HSE06 run on In₂S₃ (Imm2) finished: ε_inf = 5.36, optical refractive index = 2.32, birefringence magnitude = 0.057, reflectivity below the band gap = 0.158, αel = 18.3 Å³ per formula unit [experiment: In2S3 (I41/amd): electronic permittivity = 6.5; In2S3 (γ, P-3m1): refractive index = 2.84 (300 K, Sb-doped)]
r2SCAN run on BiGeF₇ (P2₁) finished: ε_inf = 2.54, phonon contribution to the static permittivity = 8.68, optical refractive index = 1.59, birefringence magnitude = 0.016, reflectivity below the band gap = 0.052, αel = 10.2 Å³ per formula unit
r2SCAN run on AgIrS₂ (P2₁/m) finished: ε_inf = 10.9, phonon contribution to the static permittivity = 0.22, optical refractive index = 3.31, birefringence magnitude = 0.086, reflectivity below the band gap = 0.287, αel = 14.4 Å³ per formula unit
HSE06 run on Ag₂CoAlF₇ (P-1) finished: ε_inf = 2.41, optical refractive index = 1.55, birefringence magnitude = 0.007, reflectivity below the band gap = 0.047, αel = 10.6 Å³ per formula unit
r²SCAN and r²SCAN+rVV10 run on PbTe (P6₃/mmc) finished: ε_inf = 18.0, optical refractive index = 4.24, birefringence magnitude = 0.541, reflectivity below the band gap = 0.383, αel = 14.1 Å³ per formula unit, highest polar longitudinal optical phonon frequency = 122 1/cm [experiment: PbTe (Fm-3m): electronic permittivity = 34.2 (5.6e+16 carriers per cm³, 300 K, p-type), refractive index = 5.66 (at 10000 nm, 300 K); PbTe (rock salt, Fm-3m): zone-centre LO phonon = 14 meV (298 K)]
HSE06 run on Cs₂KVF₆ (R-3m) finished: ε_inf = 2.23, optical refractive index = 1.49, birefringence magnitude = 0.003, reflectivity below the band gap = 0.039, αel = 12.8 Å³ per formula unit
r²SCAN and r²SCAN+rVV10 run on InGa3As4 (P-43m) finished: ε_inf = 12.0, phonon contribution to the static permittivity = 2.25, optical refractive index = 3.47, birefringence magnitude = 0.000, reflectivity below the band gap = 0.305, αel = 35.8 Å³ per formula unit
r²SCAN and HSE06 run on Li₆CuB₄O₁₀ (P-1) finished: ε_inf = 2.58, phonon contribution to the static permittivity = 3.86, optical refractive index = 1.61, birefringence magnitude = 0.156, reflectivity below the band gap = 0.054, αel = 16.4 Å³ per formula unit
HSE06 run on SrYAgSe2S (Cmcm) finished: ε_inf = 6.15, optical refractive index = 2.48, birefringence magnitude = 0.101, reflectivity below the band gap = 0.181, αel = 22.3 Å³ per formula unit
HSE06 run on pyrochlore Tb₂Sn₂O₇ finished: ε_inf = 3.87, optical refractive index = 1.97, birefringence magnitude = 0.000, reflectivity below the band gap = 0.106, αel = 16.5 Å³ per formula unit
r2SCAN run on RbZn(HSeO3)2Br (P2/c) finished: ε_inf = 2.91, phonon contribution to the static permittivity = 3.47, optical refractive index = 1.71, birefringence magnitude = 0.079, reflectivity below the band gap = 0.068, αel = 19.7 Å³ per formula unit
r2SCAN run on hexagonal Na₃P finished: ε_inf = 6.41, phonon contribution to the static permittivity = 5.90, optical refractive index = 2.53, birefringence magnitude = 0.032, reflectivity below the band gap = 0.188, αel = 14.2 Å³ per formula unit